triclinic Mg3Ti5BiO15 in P1, #1, pair arrangement: intermediate / HISS (remark: doubtful: it includes the strain energy of another functional's geometry) / pairwise interaction energy ΔE_int (positive = repulsive): -0.656 eV